Within hybrid DFT (HSE06), Ag3Sn2Si3P6 (I-43m) is found to have a theoretical min. direct gap of 0.55 eV and a theoretical band-gap energy (incl. SOC) of 0.50 eV.
Within HSE06+D3, rhombohedral BiSbTe3 (#160) is found to have a theoretical min. direct gap of 0.42 eV, a theoretical band-gap energy (incl. SOC) of 0.00 eV, a ρ of 7.55 g cm⁻³ and a signed distance to the hull of all other phases (positive above) of 2 meV per atom.
trigonal Mg2BaSb2 (#164) was studied in hybrid DFT (HSE06), where its theoretical min. direct gap equals 2.11 eV.
Within r2SCANh, Al2AsP (P-4m2) is found to have a theoretical min. direct gap of 2.28 eV, a ρ of 3.08 g cm⁻³ and a signed distance to the hull of all other phases (positive above) of 8 meV per atom.